Simulation summary

compound & symmetry & case & functional & remark & result \\
\hline
Ni-Pt compound NiPt3 & P-3m1, no. 164 & - & r²SCAN & the magnetic order is undecided & magnetization M 0.45 μ_B/atom \\
ordered Ba0.5Ca0.5H2 & P4/nmm, no. 129 & - & r²SCAN & - & mean atomic volume 15.8 Å³/atom \\
tellurium disulfide (TeS2) & P-3m1, no. 164 & - & optB86b-vdW & - & magnetization M 0.00 μ_B/atom \\
lithium strontium oxide (Li4SrO) & P4/nmm, no. 129 & (110)-oriented surface & r²SCAN & - & E_surf 0.50 J/m² \\